First-principles data

Within r²SCAN, Y2Pt6Si in C2/m is found to have a K_0 of 177 GPa. CuUO4 in P21/c was studied in r²SCAN, where its K_0 equals 119 GPa.